First-principles data

Task: estimate the r²SCAN + T-matrix and Boltzmann transport result for interstitial Al in elemental silicon (charge +2, 1 unpaired electron, no free-carrier scattering, 1e20 defects/cm³) (remark: this method missed its lab check on dopants that give free carriers; leaves out scattering by the defect's spin or reorientation).
Answer: lattice thermal conductivity κ_L at 300 K for a boundary mean free path of 20 nm 14.0 W/(m K), lattice thermal conductivity κ_L at 300 K for a boundary mean free path of 100 nm 29.2 W/(m K) and lattice thermal conductivity κ_L at 300 K for a boundary mean free path of 1000 nm 53.9 W/(m K)

Task: estimate the HSE06 hybrid DFT result for Co on Nb's site in B-Nb2O5 in C2/c (remark: less sure for a partly filled d or f shell; an unsure finite-size correction; a charge may not be stable; the host's gap is unsure; this method missed its lab check).
Answer: transition level ε(5+/4+) measured from the VBM 0.33 eV and transition level ε(5+/4+) measured down from the CBM 3.75 eV

Q: What does HSE06 on r²SCAN+rVV10 geometries give for wurtzite-type AlN with magnesium substituted on 16.7% and zirconium on 16.7% of the cation sites ((0001) film at +3% biaxial strain, one quasi-random Al32Mg8Zr8N48 cell, uniform polarization reversal through the layered hexagonal structure)?
A: The computed bandgap (at the transition state) is 1.7 eV.

Q: What does HSE06 hybrid DFT give for Ga-site Zn complexed with Ga-site Li in monoclinic gallium sesquioxide (charge 0, spin 1/2, on the Ga site with 4 O at a mean 1.84 Å and the Ga site with 4 O at a mean 1.84 Å, about C1 symmetry)?
A: The total gallium spin population is -0.02 electrons, the total lithium spin population is 0.00 electrons, the total oxygen spin population is 1.02 electrons and the total zinc spin population is 0.00 electrons.

Q: What does LC-ωPBE-D3(BJ)/SMD//B3LYP-D4 give for the breaking of the Si-O bond in a cluster model of SiO2, Si(OH)2F-OSi(OH)3, on reaction with F⁻ in the aqueous phase (no further explicit waters, etchant at 1 mol/L, associative path) (remark: this method missed its lab check; with so few waters the separated reactants lie too high, so the etchant seems too reactive)?
A: The G(reactant complex) − G(separated reactants) at 25 °C is -65.4 kJ mol⁻¹, the G_rel of the 1st TS (forming Si–F bond, 25 °C, zero at separated reactants) is -50.9 kJ mol⁻¹, the Gibbs free energy of the intermediate (adduct) relative to the separated reactants at 25 °C is -73.6 kJ mol⁻¹, the free-energy change from the separated reactants to the second transition state (Si–O bond scission accompanied by hydrogen transfer) at 25 °C is -1.4 kJ mol⁻¹ and the ΔG_PC relative to isolated reactants (T = 25 °C) is -41.1 kJ mol⁻¹.

Q: What does dielectric-dependent range-separated hybrid r²SCAN give for a single aluminum atom adsorbed on a suspended SnO monolayer (remark: the defect holds the carrier little better than the perfect sheet does; the same atoms are lower as another defect; an unsure charge correction; such values missed their lab check)?
A: The transition level ε(1-/2-) measured from the VBM is 5.14 eV, the transition level ε(1-/2-) measured down from the CBM is 0.48 eV and the ε(-1/-2) − E_vac is -1.91 eV.

Q: What does rev-vdW-DF2 give for the surface reaction IrCl(CO)3(ads) → IrCl(CO)2(ads) + CO(ads) on CH3-covered Ir(111) (5.8 CH3 per nm²) (1.03 nm² cell) (remark: the saddle has no imaginary mode on a rigid slab; the layer rearranges into a higher form than its reference, and a lower one may exist)?
A: The d_TS(Ir-C), breaking bond is 2.67 angstrom, the Bader charge on the adsorbate in the transition state (net) is -0.27 e and the ZPE difference between transition state and initial state is -0.02 eV.

Q: What does PBEsol on HSE06 geometries give for an O vacancy defect complexed with Hf-site Nb in monoclinic hafnium(IV) oxide (charge +2, spin 1/2, on the O site with 3 Hf at a mean 2.08 Å, about C1 symmetry, nucleus: Hf with 6 O at 2.02 to 2.21 Å, 3.47 Å from the atom with the most spin) (remark: hardly checked against measurements for such a metal; the isotropic part lacks core polarization)?
A: The ¹⁷⁷Hf isotropic hyperfine parameter a_iso is 37.6 MHz and the ¹⁷⁷Hf dipolar HFC A_dip (A∥ = A_iso + 2A_dip) is 6.73 MHz.

Task: estimate the r²SCAN+rVV10 result for the band of the O-H stretch of weakly hydrogen-bonded OH bonded to Si (mixed with the O-H stretch of hydrogen-bonded OH bonded to Hf; one mode per cell) at the reacting site after the step O-HfBr3* + H2O → O-HfBr2(OH)* + HBr (earlier: HfBr4 binds at O-H and loses Br as HBr) on OH-terminated α-cristobalite SiO2(101) with 4.9 single Si-OH groups per nm² (1.6 nm² cell) (remark: such values missed their lab check in r2SCAN+rVV10; the product may have lower forms).
Answer: harmonic wavenumber 3663 cm⁻¹ and harmonic band position after H → D exchange 2669 cm⁻¹

Task: estimate the LDA on r²SCAN+rVV10 geometries result for a shorted Hf0.5Zr0.5O2 FeCAP (Pca21 phase, (001) orientation) with RuAl(110) on both sides (8 cation planes thick, ordered alloy, CsCl-type RuAl strained to fit the film, abrupt single-domain model, polarization counted from cubic fluorite, with 1/2 O removed for each outermost cation at its top interface, polarized toward the top interface) (remark: not checked against measurements).
Answer: E_⊥ in the film (normal to the film plane, negative if opposing P) -0.2 MV/cm

Q: What does RPBE//rev-vdW-DF2 give for the reaction TiCpNCl3* → TiCpCl3* + N* on N/Ti-terminated TiN(100) (remark: this method puts whole depositions too far uphill; an adsorbed state has a lower form, perhaps behind a barrier)?
A: The reaction energy at infinite separation of the adsorbed species is 2.14 eV.

Task: estimate the r2SCAN meta-GGA result for an O atom (bonded to 3 Ga; 3.02 Å from the defect) at an O vacancy holding one H (charge -1; as H on metal; the missing O was bonded to 3 Ga; nearest metals Ga at 1.5 Å, Ga at 2.1 Å, Ga at 2.4 Å, Ga at 3.7 Å and Ga at 3.8 Å) in amorphous multicomponent oxide with In, Ga and Zn cations in a mole ratio of 1:4:1 (remark: not checked against measurements; a learned potential made the glass; metals trap two of the electrons, and in HSE06 such forms are almost never as stable as charge +1; without the cell's charged background, about 0.2 eV higher per unit of positive charge; with the core hole its sign may differ).
Answer: initial-state O 1s core-level binding energy shift relative to the O average in the defect-free film -0.20 eV and initial-state oxygen 1s core-electron binding energy minus that of the same atom without the defect 0.15 eV

Q: What does HSE06 on r²SCAN geometries give for an O atom (bonded to 3 In and 1 Zn at 2.07 to 2.16 Å) in amorphous In-Zn-O with In:Zn = 2:1 (defect-free, quenched sample 5) (remark: such values missed their lab check; a learned potential made the glass)?
A: The ¹⁷O NMR quadrupolar coupling parameter C_Q is -2.26 MHz.

Task: estimate the r2SCAN meta-GGA result for N replacing O, plus added H, near the interface of an amorphous HfO2 layer on amorphous In2O3 (0.6 Å into the amorphous In2O3 from interface 1) (remark: one site in one model; includes a wider rearrangement of the stack; a lower state of another sort isn't counted; the passivant doesn't stay bonded at the defect; an unsure charge correction; its depth differs with its charge; not checked against measurements).
Answer: DFT reaction energy of passivation against H2 molecules, E_F at mid-gap in amorphous In2O3 (negative values exothermic) -1.81 eV

Task: estimate the r2SCAN meta-GGA result for an O atom (bonded to 3 In; 3.46 Å from the defect) at interstitial H (charge +1; as a hydroxyl; nearest metals In at 2.6 Å, In at 2.7 Å, In at 3.1 Å, In at 3.3 Å and In at 3.4 Å) in amorphous In2O3 (remark: such values missed their lab check; a learned potential made the glass; includes a lasting rearrangement of the glass).
Answer: ¹⁷O NMR quadrupolar coupling parameter C_Q 4.18 MHz and asymmetry parameter of the nuclear quadrupole interaction 0.47

Q: What does r2SCAN meta-GGA give for a free-standing 0.72 nm thick (100) film of cubic nickel monoaluminide in Pm-3m, #221 (5 atomic layers, both faces Al-terminated, with 6.1 N atoms/nm² adsorbed in an ordered layer on the top face, in a competing spin state with moments of up to 0.13 μB that sum to 0.22 μB)?
A: The total energy relative to the non-spin-polarised solution (per cell of 11 atoms) is -0.002 eV.

Task: estimate the PBEsol on r²SCAN+rVV10 geometries result for an orthorhombic (Pca2_1) HfO2(001) ferroelectric capacitor with Rh(110) electrodes at zero bias (8 cation planes thick, fcc Rh strained to fit the film, abrupt single-domain model, polarization counted from cubic fluorite, polarized from bottom to top, with one O moved from the film's outermost layer into the electrode at the top interface, one per 79 Å², neutral cell) (remark: the same calculation in r2SCAN+rVV10 missed its lab check; includes a slide or shear of the stack).
Answer: energy to transfer that O atom into the electrode 3.78 eV

Task: estimate the RPBE result for a single copper adatom on Al(111) whose surface layer is a quarter Ge (remark: the same calculation in r2SCAN+rVV10 missed its lab check on metal adatoms; the adatom is metastable, as it's lower once it enters or rearranges the surface; the added element's arrangement is assumed).
Answer: E_ad, free-atom reference (negative for exothermic adsorption) -2.460 eV

Task: estimate the LC-ωPBE-D3(BJ)/SMD//B3LYP-D4 result for the breaking of the Sc-N bond in a cluster model of ScN, ScCl2(H2O)-NHSc(OH)2(H2O), on reaction with F⁻ in the aqueous phase (3 further explicit waters, etchant at 1 mol/L, a path on which the metal first binds the new group) (remark: this method missed its lab check; the change with temperature is unreliable; the metal has fewer neighbors than in many solids, so may react far more easily than its film; the metal may hold too few waters; ωB97M-V's barriers on metals are below measured ones; forms with a further bridge, which can be much lower, were left out).
Answer: log₁₀(k_TST/s⁻¹) per bond (80 °C, [etchant] = 1 M) 3.9

Q: What does r²SCAN on HSE06 geometries give for Al-site Zr complexed with Al-site Ca in aluminium nitride (charge +1, spin 1/2, about C1 symmetry, nucleus: N with 3 Al at 1.90 to 1.94 Å and 1 Ca at 2.19 Å, with the most spin)?
A: The e²Qq/h (¹⁴N) is 4.42 MHz and the atomic spin population (Voronoi partitioning) is 0.681 electrons.

Q: What does binary-encounter-Bethe (BEB) theory on G0W0 levels//ωB97X-D3(BJ) give for gaseous Ir(PH3) (name: (phosphine)iridium) (remark: not checked against measurements)?
A: The σ_max (total electron-impact ionization) is 14.6 Å² and the E(σ_max) for electron-impact ionization is 60 eV.

Task: estimate the r²SCAN+rVV10//rev-vdW-DF2 result for RhCl(CO)2 on NH/Rh(211) at a precoverage of 7.5 NH/nm² (1.07 nm² cell) (remark: the same calculation in rev-vdW-DF2 missed its lab check on clean surfaces; the layer rearranges into a higher form than its reference, and a lower one may exist; an adsorbed state may be short-lived; it may split as it lands; the slab's lower magnetic state isn't used).
Answer: ΔΔE_ads vs. clean surface (positive = weaker binding) 1.31 eV

Q: What does r2SCAN meta-GGA give for an In atom (bonded to 6 O; 3.53 Å from the defect) at an O vacancy (charge 0; the missing O was bonded to 1 In and 2 Ga; nearest metals In at 1.5 Å, Ga at 1.6 Å, Ga at 2.4 Å, Zn at 2.7 Å and In at 3.4 Å) in amorphous multicomponent oxide with In, Ga and Zn cations in a mole ratio of 3:1:1 (remark: such values missed their lab check, which had only other elements; a learned potential made the glass)?
A: The quadrupole coupling constant C_Q of ¹¹⁵In is -234 MHz and the asymmetry parameter of the nuclear quadrupole interaction is 0.60.

Task: estimate the PBEsol on HSE06 geometries result for Li on C's site in C in Fd-3m (charge -2, spin 1/2, about C3v symmetry, nucleus: C with 3 C at 1.49 Å and 1 Li at 1.86 Å, with the most spin).
Answer: ¹³C Fermi contact term a 120 MHz, dipolar ¹³C hyperfine coupling constant T (A∥ = a_iso + 2T) 41.7 MHz and atomic spin population (Voronoi partitioning) 0.353 electrons